Calculated properties

- FeRhPt (space group Cmcm): r2SCAN meta-GGA magnitude of the spin contribution to the iron magnetic moment in the presence of SOC 3.40 μB, magnitude of the spin contribution to the rhodium magnetic moment in the presence of SOC 0.68 μB, magnitude of the spin contribution to the platinum magnetic moment in the presence of SOC 0.26 μB, net spin moment with SOC 4.18 μB per formula unit
- FePd2Pt2 (space group I4/mmm): r2SCAN meta-GGA magnitude of the spin contribution to the iron magnetic moment in the presence of SOC 3.33 μB, magnitude of the spin contribution to the platinum magnetic moment in the presence of SOC 0.32 μB
- Sr2MnTaO6 (space group C2/m): r²SCAN+U magnitude of the spin contribution to the manganese magnetic moment in the presence of SOC 3.33 μB
- Ca2Y3Sn4 (space group P21/c): r2SCAN meta-GGA magnitude of the spin contribution to the yttrium magnetic moment in the presence of SOC 0.12 μB, net spin moment with SOC 0.95 μB per formula unit
- LiAcNp2N4 (space group Cmcm): r2SCAN meta-GGA magnitude of the spin contribution to the neptunium magnetic moment in the presence of SOC 2.37 μB
- Ba2LaUO6 (space group I4/m): r²SCAN+U magnitude of the spin contribution to the uranium magnetic moment in the presence of SOC 0.84 μB
- Ba3Cu2HgO6 (space group P4/mmm): r2SCAN meta-GGA magnitude of the spin contribution to the copper magnetic moment in the presence of SOC 0.47 μB
- FeAmI6 (space group C2/m): r²SCAN+U+rVV10 magnitude of the spin contribution to the iron magnetic moment in the presence of SOC 3.66 μB, magnitude of the spin contribution to the americium magnetic moment in the presence of SOC 5.62 μB, magnitude of the spin contribution to the iodine magnetic moment in the presence of SOC 0.13 μB, net spin moment with SOC 1.09 μB per formula unit
- Ag2AuNpCl8 (space group P-1): r²SCAN+U magnitude of the spin contribution to the gold magnetic moment in the presence of SOC 0.41 μB, magnitude of the spin contribution to the neptunium magnetic moment in the presence of SOC 2.72 μB
- CoPd6Pt (space group C2/m): r2SCAN meta-GGA magnitude of the spin contribution to the cobalt magnetic moment in the presence of SOC 2.36 μB, magnitude of the spin contribution to the palladium magnetic moment in the presence of SOC 0.28 μB, magnitude of the spin contribution to the platinum magnetic moment in the presence of SOC 0.32 μB, net spin moment with SOC 4.18 μB per formula unit
- CsAgBiBr6 (space group C2): r²SCAN+rVV10 magnitude of the spin contribution to the silver magnetic moment in the presence of SOC 0.32 μB
- ScFeRhIr (space group F-43m): r2SCAN meta-GGA magnitude of the spin contribution to the iron magnetic moment in the presence of SOC 3.53 μB, magnitude of the spin contribution to the rhodium magnetic moment in the presence of SOC 0.70 μB, magnitude of the spin contribution to the iridium magnetic moment in the presence of SOC 0.61 μB, net spin moment with SOC 4.68 μB per formula unit
- Cs2InVI6 (space group C2/m): r²SCAN+U+rVV10 magnitude of the spin contribution to the vanadium magnetic moment in the presence of SOC 2.14 μB
- Ac2MgCrO6 (space group P21/c): r²SCAN+U magnitude of the spin contribution to the chromium magnetic moment in the presence of SOC 1.67 μB, net spin moment with SOC 2.00 μB per formula unit
- FeGaIrO6 (space group P-31c): r²SCAN+U magnitude of the spin contribution to the iron magnetic moment in the presence of SOC 4.00 μB, magnitude of the spin contribution to the iridium magnetic moment in the presence of SOC 0.89 μB
- Rb2MnU3O12 (space group R-3m): r²SCAN+U magnitude of the spin contribution to the manganese magnetic moment in the presence of SOC 2.59 μB